Si19Te8 [#161] / G0W0 with spin-orbit coupling / calculated electronic band gap 1.3 eV
(0001)-oriented TlNdS2 surface [#166] / r²SCAN+rVV10 (remark: may be polar) / surface energy 0.9 J m⁻²
Cu2CdSnTeS3 [#8] / r²SCAN / G 24 GPa / Young's modulus 63 GPa
Zn3Mn9O16 [P-4m2] / r²SCAN+U / E_form -2.0 eV/atom
NdAlO3 [#167] / r²SCAN / bulk modulus B0 207 GPa
Ti2VPd [#123] / r²SCAN / bulk modulus B0 140 GPa
ScAl [#63] / r²SCAN / bulk modulus B0 79 GPa
Mo2Si [I4/mcm] / revTPSS / V/N 14 Å^3/atom
LaTh4N5 [#87] / r²SCAN / E_form -1.7 eV/atom
rocksalt PbTe / HSE / hole Fermi surface complexity factor (HSE06) 5.5 / minimum effective mass of holes over all directions at the HSE06 level 0.06 mₑ / maximum effective mass of holes over all directions with the HSE06 hybrid functional 0.06 mₑ / HSE06 minimum direct VB1–VB2 splitting near the VBM 0.84 eV / assured p-type complexity factor at the HSE06 level 5.5 / assured DOS mass md* for holes from HSE06 0.19 mₑ
ordered Ba0.25Sr0.75Ag [#6] / r²SCAN / bulk modulus B0 29 GPa
KTlCO3 [#12] / r²SCAN+rVV10 / bulk modulus B0 24 GPa
MgHgSeS [#160], Cd interstitial (Cd_i) / the study of a defect (r²SCAN+rVV10, against HSE06's band edges) / ΔEf of the defect at midgap under optimal growth conditions for its formation 1.34 eV / interstitial E_f at EF = Eg/2 (elemental chemical potential) 0.39 eV
(111)-oriented B20 RuSi surface / r²SCAN (remark: may be polar) / surface energy 2.5 J m⁻²
NdPt3Al2 [P6/mmm], (10-10) surface / r²SCAN / surface energy 1.7 J m⁻²
BaSr2SiO5 [#140], ion: Cu, by: interstitial, directions: 1 / a search for hops corrected in HSE06 (with a learned potential, which alone relaxed some or all structures) / copper interstitial migration energy along the most favorable pathway (HSE06) 0.554 eV
HfVP [#62] / r²SCAN / magnetic moment 0.0 μB/atom
(110)-oriented Zr3InC surface [#221] / r²SCAN / E_vac − EF 2.7 eV
SbSe2 [#12] / HSE / calculated electronic band gap 1.2 eV
(213)-oriented MnNi4Zn3 surface [#139] / r²SCAN / surface energy 2.0 J m⁻²
(211)-oriented Co surface [#229] / RPBE / surface energy 1.9 J m⁻²; vs measured: Co (phase not stated): mean surface energy = 1.95 J/m² (at melting point)
NiPdSi [P-62m], (20-21) surface, no spin / r²SCAN / E_vac − EF 4.8 eV
(10-10)-oriented wurtzite AlN surface [#186] / r²SCAN+rVV10 / ionization potential (IP) 5.8 eV; vs measured: AlN (P63mc): ionisation energy = 9.5 eV (air-exposed epitaxial film, unchanged after sputter and anneal, synchrotron ARUPS)
HgZn8Fe3(PO4)8 [#2] / r²SCAN+U / E_form -2.1 eV/atom